First-principles data

HSE06 on r²SCAN geometries gives an O atom (bonded to 2 In and 1 Ga; 2.97 Å from the defect) at interstitial H (charge -1; as a hydroxyl; nearest metals Ga at 2.3 Å, Zn at 2.4 Å, In at 2.6 Å, Zn at 2.9 Å and In at 3.0 Å) in amorphous InGaZnO4 of low density (4.75 g/cm³) (remark: such values missed their lab check; a learned potential made the glass; metals trap two of the electrons, and in HSE06 such forms are almost never as stable as charge +1) a quadrupole coupling C_Q of ¹⁷O of 6.46 MHz.